DFT results

crystal	case	theory	remark	transition-state energy relative to the separately adsorbed products [eV]
reaction MoF5* + BH2* → MoF4* + BH2F* on Mo(110) precovered with 23.2 B per nm²	supercell area of 1.12 nm²	r²SCAN+rVV10//rev-vdW-DF2	the same calculation in rev-vdW-DF2 missed its lab check on clean surfaces' barriers; an adsorbed state may be short-lived; a ligand has nearly left the adsorbed molecule; a bond is so stretched that an adsorbate may be little more than its pieces; the barrier may be too low, as DFT didn't follow the whole path; only an estimate, as no saddle converged; further bonds break past the saddle	2.01